rhombohedral TiF<sub>3</sub> (R-3c) / r2SCAN meta-GGA / calculated energy band gap 0.22 eV
B8 Rh8 Y3 (C222) / DFT (PBE) / ΔH<sub>f</sub> -0.55 eV per atom
As2 La2 Rh1 (P6<sub>3</sub>/mmc) / r2SCAN meta-GGA / volume 25.1 Å3/atom
YRh3B2 (P6/mmm) / r2SCAN meta-GGA / magnetic moment 0.00 Bohr magnetons per atom
Ca1 Mo1 O6 Sr2 (P2<sub>1</sub>/c) / r2SCAN meta-GGA / ΔH<sub>f</sub> -2.93 eV per atom
K2LiTlCl6 (Fm-3m), gap: HSE06, wavelength: 589, thickness: 500 / an independent-particle absorption spectrum (r²SCAN+rVV10, shifted to HSE06's gap) / calculated absorption onset offset E<sub>onset</sub> − E<sub>g</sub> 0.48 eV / difference in optical absorption threshold between polarizations 0.00 eV / α(589 nm) 0.00 per μm / maximum theoretical power conversion efficiency (PCE) of a solar absorber layer 500 nm thick 1.4 % / n at 589 nm 1.83 / birefringence Δn at 589 nm 0.000
Sb1 Te2 Ti2 (P-3m1) / r²SCAN+D4 / volume 25.8 Å3/atom
B6 Hf2 Zr1 (P6/mmm) / r2SCAN meta-GGA / volume 10.0 Å3/atom
Cs2ZnS2 (Ibam) / r2SCAN meta-GGA / magnetic moment 0.00 Bohr magnetons per atom
Co1 Li2 O8 W2 (P-1) / DFT (PBE) / magnetic moment 0.00 Bohr magnetons per atom
Ga4 Rh7 V4 (P-43m) / r2SCAN meta-GGA / magnetic moment 0.00 Bohr magnetons per atom
Ba1 Cl1 Sb1 (P2<sub>1</sub>/m), NSP calculation / HSEsol / calculated energy band gap 0.00 eV
Ba1 Li1 N1 (R-3m) / rev-vdW-DF2 / magnetic moment 0.00 Bohr magnetons per atom
Cd1 Co1 Cu1 Gd6 (Immm) / r2SCAN meta-GGA / crystallographic density D<sub>x</sub> 8.12 g/cm^3 / ΔE vs. competing phases 8 meV atom⁻¹ / cohesive energy 3.89 eV per atom / electronic DOS g(E<sub>F</sub>) 0.68 per eV per atom
Ag2NiF4 (I4/mmm) / r²SCAN+rVV10 / volume 13.1 Å3/atom
B1 Li4 N5 (Cmmm) / r²SCAN+rVV10 / calculated energy band gap 2.25 eV
Li13Cr5O18 (P-1) / r²SCAN+U+rVV10 / ΔH<sub>f</sub> -2.14 eV per atom
Fe1 Ga2 O4 (Fd-3m) / r²SCAN+rVV10 / volume 10.4 Å3/atom
Al1 Sc3 (P6<sub>3</sub>/mmc) / DFT (PBE) / magnetic moment 0.21 Bohr magnetons per atom
B1 Ni1 O3 (Pmma) / r²SCAN+rVV10 / largest atomic magnetic moment 0.81 Bohr magnetons / μ_0M_s 0.00 T / energy of the lowest non-ferromagnetic order relative to the ferromagnetic state -3 meV per magnetic atom
Bi1 La1 Sb4 (P2<sub>1</sub>/m) / r2SCAN meta-GGA / calculated energy band gap 0.00 eV
Br2 Cu3 O6 Te2 (C2/m) / r²SCAN+rVV10 / crystallographic density D<sub>x</sub> 5.18 g/cm^3 / ΔE vs. competing phases 4 meV atom⁻¹ / cohesive energy 3.75 eV per atom
RbCr(SO4)2 (P-3) / r²SCAN+U fit to orders / magnon band width W<sub>mag</sub> (fit to spin configurations) 2 meV / Weiss temperature θ from a fit to spin-configuration energies 8 K
CaBi2S4 (I-42d) / r²SCAN+rVV10 / calculated energy band gap 1.82 eV